Simulation summary

[r2SCAN] ZnFe2S3 (Cmc21): site magnetic moment (max.) = 3.18 μB, saturation magnetisation μ_0M_s = 0.00 T, energy gain of the FM state over the most stable alternative spin configuration = -144 meV per magnetic atom
[r2SCAN] FeIr8 (I4/mmm): site magnetic moment (max.) = 3.07 μB, saturation magnetisation μ_0M_s = 0.17 T, absolute DOS spin polarization at E_F = 17 %, energy gain of the FM state over the most stable alternative spin configuration = 103 meV per magnetic atom